- 4H-silicon carbide in No. 186, iron dopant on a silicon site (FeSi), 4H polytype, charge 0, spin 2, on the hexagonal site of Si, about Cs symmetry, nucleus: C with 3 Si at 1.85 to 1.86 Å and 1 Fe at 1.98 Å, 1.98 Å from the atom with the most spin: HSE ¹³C isotropic hyperfine parameter a_iso 7.14 MHz, anisotropic ¹³C HFC A_aniso (A∥ = A_iso + 2A_aniso) 4.12 MHz, ∫(ρ↑ − ρ↓) dV over the atom's Voronoi cell 0.154 electrons, s-orbital spin population in the atom's PAW sphere 0.006 electrons, PAW-sphere p spin population of the atom 0.067 electrons